DFT results

SevenNet-l3i5 (machine-learned potential) gives monoclinic ordered Sn₀.₂₅Ge₀.₇₅Se (Cm, #8) a lowest optical phonon frequency at Γ (imaginary shown as negative) of 47.22 cm^-1.

PET-OMat-S (machine-learned potential) predicts that hexagonal YPtAl intermetallic (P-62m, #189) has a lowest optical phonon frequency at Γ (imaginary shown as negative) of 78.69 cm^-1.

PET-OMat-S (machine-learned potential) predicts that YZnPb (Imma) has a lowest optical phonon frequency at Γ (imaginary shown as negative) of -49.56 cm^-1.

DFT-PBE gives cubic AuInAl intermetallic (F-43m, #216) a lowest optical phonon frequency at Γ (imaginary shown as negative) of 139.3 cm^-1.

PET-OMAD-S (machine-learned potential) predicts that orthorhombic In₄Al₂Sb₃As₃ (Pmm2, #25) has a lowest optical phonon frequency at Γ (imaginary shown as negative) of 34.47 cm^-1.

DFT-PBE predicts that ZrSe (P63/mmc) has a lowest optical phonon frequency at Γ (imaginary shown as negative) of 158.8 cm^-1.

DFT-PBE gives ε-FeSi (P2₁3, #198) (-3% uniaxial strain along [001], other dimensions held) a lowest optical phonon frequency at Γ (imaginary shown as negative) of 211.1 cm^-1.

PET-OMAD-S (machine-learned potential) gives Ba2BiTaO6 (I4/m) a lowest optical phonon frequency at Γ (imaginary shown as negative) of -49.20 cm^-1.

PBE+D3(BJ) predicts that trigonal ordered AlSe₀.₇₅S₀.₂₅ (P3m1, #156) (-0.5% uniaxial strain along [11-20]) has a lowest optical phonon frequency at Γ (imaginary shown as negative) of 21.15 cm^-1 and an average ε∞ of 6.566.

DFT-PBEsol predicts that hexagonal lanthanum lead carbide La₅Pb₃C (P6₃/mcm, #193) has a lowest optical phonon frequency at Γ (imaginary shown as negative) of -31.85 cm^-1.

DFT-PBE gives orthorhombic ScNbN₂O (Cmmm, #65) (+2% uniaxial strain along [010]) a lowest optical phonon frequency at Γ (imaginary shown as negative) of 85.45 cm^-1, an average ε∞ of 6.407 and a directionally averaged long-wavelength refractive index of 2.531.

DFT-PBEsol gives tetragonal thorium platinum silicide ThPt₂Si₂ (P4/nmm, #129) (-2% biaxial strain in the (001) plane) a lowest optical phonon frequency at Γ (imaginary shown as negative) of 73.49 cm^-1.

DFT-PBE predicts that Nb2PtCu (P4/mmm) has a lowest optical phonon frequency at Γ (imaginary shown as negative) of 100.4 cm^-1.

MACE-MPA-0 (machine-learned potential) gives orthorhombic TiWAl₄ intermetallic (Amm2, #38) a lowest optical phonon frequency at Γ (imaginary shown as negative) of 130.2 cm^-1.

MACE-MPA-0 (machine-learned potential) gives rhombohedral Cd₂SnGeO₆ (R3, #146) a lowest optical phonon frequency at Γ (imaginary shown as negative) of 97.15 cm^-1.

DFT-PBE gives In3GaS4 (I-42m) a lowest optical phonon frequency at Γ (imaginary shown as negative) of -37.79 cm^-1.